Q: What does HSE06 hybrid DFT give for Cs2NiIClBr2 (Pm) (on the lattice of Cs2PtIClBr2)?
A: The calculated smallest direct gap is 2.892 eV, the shear modulus (Hill average) is 4.84 GPa, the Young's modulus (Hill average) is 12.02 GPa, the Poisson's ratio (Hill average) is 0.241, the longitudinal speed of sound in a polycrystal is 2.019 km/s and the transverse speed of sound in a polycrystal is 1.180 km/s.

Q: What does OFR2 give for RbTiBr3 (P63/mmc) (-0.8% biaxial strain in the (11-20) plane)?
A: The density of states within about 0.2 eV of the Fermi level is 0.503 states/eV per atom.

Task: estimate the PBEsol+DMFT result for tetragonal Co₅NbTi₄ (P4/mmm).
Answer: largest lasting moment of a d shell in the paramagnet 0.428 μB, largest instantaneous moment of a d shell 1.750 μB and mass enhancement of the quasiparticles 1.498

Task: estimate the DFT (PBEsol) result for CuAgGeS3 (Cm).
Answer: lattice constant a 12.59 Å, lattice constant b 3.787 Å, lattice constant c 5.494 Å, density 4.786 g/cm³, mean distance to the nearest neighbour 2.270 Å and β of the conventional cell 115.6 °

Task: estimate the DFT (PBEsol) result for Pd3Ni13 (P-6m2) (at 10 GPa).
Answer: volume 10.8 Å³ per atom

Task: estimate the SevenNet-l3i5 (machine-learned potential) result for Yb3Ag2HgGe3 (Ima2).
Answer: energy of formation -0.50 eV per atom

Q: What does DFT (PBEsol) give for Pt2PdFe9 (P4/mmm)?
A: The volume is 12.4 Å³ per atom.

Measurements on unstrained Se (trigonal, P3121) find a highest zone-centre phonon of 237 cm⁻¹ (A1 Raman).
Q: What does vdW-DF2 give for trigonal selenium (P3₁21) (uniaxially strained by +1.5% along [112̄0]) (remark: without LO-TO splitting)?
A: The top optical phonon is 191 cm⁻¹.